1. fluorinated anatase-phase TiO2(001) with 4.7 nm⁻² of terminal F, etch step HF(g) → F (on 1 Ti) + H (on 1 O), with the surface's Ti-F formed (HF splitting its H-F bond, starting over Ti and O), simulation cell with a 1.28 nm² cross-section parallel to the surface: r²SCAN+rVV10 (remark: not checked against measurements) adsorption energy of the reactant in the initial state, negative when bound -0.36 eV, product energy with respect to the separated reactants -0.92 eV
2. β-Si3N4(0001) with 6.0 OH and 6.0 NH per nm², etch step (*N)2(*NH)SiF + HF(g) → (*N)2SiF2···*NH2 (HF adding across the Si-N back bond (to *NH), with a neighbouring group of the surface as the proton's relay), 1.50 nm² cell: HSE06-D3(BJ)//r²SCAN+rVV10 with a ωB97M-V cluster correction (remark: not checked against measurements; the surface is metastable, as it has a lower form) energy of adsorption before reaction (negative = favourable) -0.56 eV
3. α-cristobalite SiO2(101) with 4.9 single silanols per nm², reaction O-SnCl* + Sb(SiMe3)3 → O-Sn(Sb(SiMe3)2)* + SiMe3Cl (ligand swap with a co-reactant; following O-H* + SnCl2 → O-SnCl* + HCl; the grafted Sn is bonded to one O and one OH of the surface), 1.63 nm² cell: rev-vdW-DF2//r²SCAN+rVV10 (remark: not checked against measurements) ΔE_ads before reaction (negative if bound) -1.05 eV, energy of reaction between isolated reactants and isolated products -0.26 eV, product-complex energy relative to the separated reactants (products adsorbed, not yet desorbed) -0.52 eV, energy required to desorb the gaseous product 0.27 eV
4. InSb(110) surface without adsorbates, reaction H2S(g) → SH* + H* (dissociative adsorption; SH goes to the In atom and H to the Sb atom) at two bonded surface atoms (bare In and bare Sb), cell cross-section 1.80 nm² parallel to the surface: ωB97M-V//r²SCAN+rVV10 (remark: not checked against measurements) ΔE_ads before reaction (negative if bound) -0.67 eV, E_rxn (product vs. separated reactants) -0.34 eV, reaction energy for the lowest-energy site found, from separated reactants to product -0.63 eV
5. a-AlOF, ligand transfer F* + SiCl(CH3)3 → Cl* + SiF(CH3)3, which hands Cl to a top Al atom (originally bonded to 4 F and 2 O), simulation cell with a 1.39 nm² cross-section parallel to the surface: RPBE//r²SCAN+rVV10 (remark: not checked against measurements; one site of one small amorphous model; the starting site has a lower form) adsorption energy of the reactant in the initial state, negative when bound 0.26 eV, E_rxn, isolated reactants to isolated products 0.09 eV, final-state energy before desorption, relative to the separated reactants -0.19 eV, E_des(product) 0.28 eV
6. clean amorphous HfO2 surface, ligand transfer O* + MoF6 → O-MoF5* + F*, which hands F to a top Hf atom (originally bonded to 5 O), simulation cell with a 1.19 nm² cross-section parallel to the surface: r²SCAN+rVV10 (remark: not checked against measurements; one patch of a glass that a learned potential made) adsorption energy of the reactant in the initial state, negative when bound -2.96 eV, product energy with respect to the separated reactants -3.32 eV, energy of reaction at the most stable site found, referenced to the separated reactants -3.57 eV
7. GaF3(01-12) at its sixfold site, ligand transfer F* + SiHCl(CH3)2 → Cl* + SiHF(CH3)2, which hands Cl to a top Ga atom (originally bonded to 6 F), 2.01 nm² cell: ωB97M-V//r²SCAN+rVV10 (remark: not checked against measurements) adsorption energy of the reactant in the initial state, negative when bound -1.11 eV, E_rxn, isolated reactants to isolated products -0.64 eV, final-state energy before desorption, relative to the separated reactants -1.97 eV, E_des(product) 1.33 eV
8. InAs(110) surface without adsorbates, reaction SbH3(g) → SbH2* + H* (dissociative adsorption; SbH2 goes to the In atom and H to the As atom) at two bonded surface atoms (bare In and bare As), cell cross-section 1.57 nm² parallel to the surface: HSE06-D3(BJ)//r²SCAN+rVV10 (remark: not checked against measurements) ΔE_ads before reaction (negative if bound) -0.81 eV, E_rxn (product vs. separated reactants) -0.80 eV, reaction energy for the lowest-energy site found, from separated reactants to product -1.16 eV
9. clean GaP(001)-2×4 with mixed dimers, reaction In(CH3)3(g) → In(CH3)2* + CH3* (dissociative adsorption; In(CH3)2 goes to the P atom and CH3 to the Ga atom) at the two atoms of one dimer (bare Ga and bare P), 2.36 nm² cell: RPBE//r²SCAN+rVV10 (remark: not checked against measurements) ΔE_ads before reaction (negative if bound) -0.12 eV
10. clean GaN(10-10), reaction AlCl3(g) → AlCl2* + Cl* (dissociative adsorption; AlCl2 goes to the N atom and Cl to the Ga atom) at two top atoms that face each other across a trough (bare Ga and bare N), 1.32 nm² cell: HSE06-D3(BJ)//r²SCAN+rVV10 (remark: not checked against measurements) ΔE_ads before reaction (negative if bound) -3.70 eV, E_rxn (product vs. separated reactants) -3.55 eV
11. Si(100)-(2×1), with one OH and one H on each dimer, and every OH on the same side of the row, etch step (*Si)2(*SiH)Si(OH) + HBr(g) → (*Si)2SiBr(OH) + *SiH2 (HBr breaking the Si-Si dimer bond), 1.18 nm² cell: ωB97M-V//r²SCAN+rVV10 with a CCSD(T) cluster correction (remark: not checked against measurements; a proton is already shared or passed in the adsorbed state; the surface is metastable, as it has a lower form) adsorption energy of the reactant in the initial state, negative when bound -0.38 eV
12. clean monoclinic ZrO2(-111), reaction GaMe3 → GaMe2* + Me* (dissociative adsorption), calculated in a cell of 1.33 square nanometers: r²SCAN+rVV10 (remark: not checked against measurements) pre-reaction adsorption energy (negative = energetically favorable) -1.57 eV, energy change on forming the product from the separated reactants -1.14 eV
13. (10-10) surface of AlN with one OH group on each outermost aluminum atom and one hydrogen atom on each outermost nitrogen atom, reaction O-H* + AlMe3 → O-AlMe2* + CH4 (first ligand exchange), calculated in a cell of 0.93 square nanometers: r²SCAN+rVV10 (remark: not checked against measurements) pre-reaction adsorption energy (negative = energetically favorable) -1.48 eV, E(separated products) − E(separated reactants) -2.93 eV, reaction energy ΔE from non-interacting reactants to adsorbed products, desorption not included -3.07 eV, ΔE_des (gaseous product) 0.14 eV
14. diamond(100)-(2×1), with one H on each dimer atom, etch step H2O2(g) → H2O (near the surface, with no covalent bond to it) + O (on a further C and a further H), with the surface's C-H parted (the first reaction of H2O2 near the C-C back bond of (*C)2(*CH)CH), 1.01 nm² cell: r²SCAN+rVV10 (remark: not checked against measurements) adsorption energy of the reactant in the initial state, negative when bound -0.23 eV, product energy with respect to the separated reactants -3.16 eV
15. clean Ge(001)-2×1, reaction GeH3SiH3(g) → GeH2SiH3* + H* (dissociative adsorption) at the two atoms of one dimer (bare Ge and bare Ge), 2.56 nm² cell: HSE06-D3(BJ)//r²SCAN+rVV10 (remark: not checked against measurements) ΔE_ads before reaction (negative if bound) -0.78 eV, E_rxn (product vs. separated reactants) -2.09 eV
16. Si0.5Ge0.5(100)-(2×1), with one F on each dimer atom, etch step F2(g) → F (on a further Ge) + F (on its neighbour Si and the site's own Ge), with the surface's Si-Ge (the named bond) parted (the first reaction of F2 near the Ge-Si back bond of (*Si)2(*SiF)GeF), near the site: one Si atom starts bonded to Si at 2.35, Ge at 2.39, Ge at 2.40, Ge at 2.40 Å, 1.22 nm² cell: RPBE//r²SCAN+rVV10 (remark: not checked against measurements; one random arrangement of the alloy) adsorption energy of the reactant in the initial state, negative when bound 0.18 eV, product energy with respect to the separated reactants -4.16 eV